[r2SCAN + spin-orbit coupling] BaCu6As2 (space group P4/mmm), r2SCAN structure: Sharvin conductance per unit area through the (001) plane = 0.313 ×10¹⁵ S/m², Sharvin conductance per unit area through the (100) plane = 0.432 ×10¹⁵ S/m², Sharvin conductance per unit area through the (110) plane = 0.480 ×10¹⁵ S/m², Sharvin conductance per unit area through the (101) plane = 0.441 ×10¹⁵ S/m², Sharvin conductance per unit area through the (111) plane = 0.478 ×10¹⁵ S/m²
[r2SCAN + T-matrix and Boltzmann transport] wurtzite beryllium oxide (space group P6₃mc), Sb dopant on a Be site (SbBe), defects of charge +1, no scattering by free electrons or holes, mean over crystal directions (remark: this method missed its lab check on dopants that give free carriers; the defect's scattering is probably a little low): 300 K lattice thermal conductivity at a defect density of 1E17 cm-3 = 352 W/m-K, lattice thermal conductivity κ_L (300 K, 1e18 defects/cm³) = 342 W/m-K, phononic thermal conductivity at room temperature with 1 × 10¹⁹ defects per cubic centimetre = 275 W/m-K, lattice heat conductivity for 1 × 10²⁰ defects per cubic centimetre at room temperature = 106 W/m-K, κ_ph (T = 300 K, n_def = 1 × 10²¹ cm⁻³) = 18.9 W/m-K